Simulation summary

1. CsHSe (Pm): r2SCAN+rVV10 electron band mass 0.42 m_e
2. Rb3Na2I5 (Immm): r2SCAN+D3(BJ)-ATM electron band mass 0.31 m_e
3. SnHgSe2 (R3m): rVV10 (remark: doubtful) electron band mass 0.39 m_e
4. Ag3NbS2TeSe (Cm): GGA-PBEsol (remark: doubtful) electron band mass 1.14 m_e
5. Mg2Pb5S4Se3 (R3m): r²SCAN electron band mass 0.30 m_e
6. Al4SeS3H4 (P1): HSE06+D3(BJ) (remark: doubtful) electron band mass 0.78 m_e
7. CsAlTe2 (C2/c): r²SCAN electron band mass 0.70 m_e
8. BaCu2GeS3Se (P1): GGA-PBEsol electron band mass 0.43 m_e
9. K2Na2Cu4Te3Se (Cm): r2SCAN+D3(BJ) electron band mass 0.14 m_e
10. Ca3SeTe2 (Immm): vdW-DF3-opt2 (remark: doubtful) electron band mass 0.37 m_e
11. Te3Se5O18 (R3): OFR2 electron band mass 3.74 m_e
12. Pb3S2Se (P-3m1): revTPSS (remark: doubtful) electron band mass 0.13 m_e
13. RbNa2H3 (Immm): rSCAN electron band mass 0.67 m_e
14. PbZnTe2 (P-4m2): EV93 electron band mass 0.96 m_e
15. CsRb3Co2O4 (Amm2): r2SCAN+rVV10 (remark: doubtful) electron band mass 4.24 m_e
16. SrCa2S3 (P-3m1): r²SCAN electron band mass 0.42 m_e
17. MgCdZn2S3Se (Cm): revTPSS electron band mass 0.17 m_e
18. LuCuO2 (P63/mmc): LDA electron band mass 0.66 m_e
19. BiSbIn2S6 (Pm): MGGAC electron band mass 0.37 m_e
20. Ag2In2TeSe3 (C2): HSE electron band mass 0.09 m_e
21. Mg2Zn2S3Te (R3m): r²SCAN electron band mass 0.21 m_e
22. CuAgGa2Se2Te2 (P1): HISS electron band mass 0.13 m_e
23. Li2BeSi (F-43m): mTASK electron band mass 0.43 m_e
24. Ca2CdTeO6 (R3): r2SCAN-L electron band mass 0.44 m_e
25. Na5H4F (R-3m): mTASK electron band mass 0.58 m_e
26. Be2Cd2STe3 (P-4m2): MS0 electron band mass 0.16 m_e
27. ScKTe2 (P-421m): MS-B86bl electron band mass 0.53 m_e
28. Li2H6S3O (Cm): r²SCAN electron band mass 0.61 m_e
29. YHTe2 (P21/m): vdW-DF2 electron band mass 0.86 m_e
30. K2CdSiS4 (C2): SG4 electron band mass 0.35 m_e
31. Cu2CdSiTe3S (Cm): r²SCAN (remark: doubtful) electron band mass 0.24 m_e
32. Bi3O4I (P4/mmm): GGA-PBEsol electron band mass 0.21 m_e